Calculated properties

| Compound | Case | Theory | Remark | Harmonic vibrational frequency [1/cm] |
|---|---|---|---|---|
| otherwise H-covered Si(110) | gain peak (mostly the antisymmetric B-H stretch of BH2 bonded to two Ge) in the infrared difference spectrum (after less before, reacting groups only, field normal to the surface, 20 cm-1 line width) of the step B2H6(g) → BH3* + BH3(g) (at two bonded surface atoms (bare Ge and bare Ge)), 1.3 nm² cell | r2SCAN+rVV10 | the product may have lower forms | 2658 |